Calculated properties

| crystal | space group | case | functional | result |
|---|---|---|---|---|
| Ge3MoSiW | No. 38 | - | SCAN | D(E) averaged from about 0.2 eV below to about 0.2 eV above E_F 0.113 states/eV per atom |
| BaCrF6 | No. 166 | under an applied pressure of 4 GPa | SOGGA11 | D(E) averaged from about 0.2 eV below to about 0.2 eV above E_F 0.992 states/eV per atom; spin polarisation near the Fermi level 100 %; maximum atom-resolved spin moment 1.926 μB |
| MgTiZr2 | No. 123 | - | PBEsol+SOC | D(E) averaged from about 0.2 eV below to about 0.2 eV above E_F 0.947 states/eV per atom |
| C15 Laves phase BaPd2 | Fd-3m | - | r2SCAN+rVV10 | D(E) averaged from about 0.2 eV below to about 0.2 eV above E_F 0.232 states/eV per atom |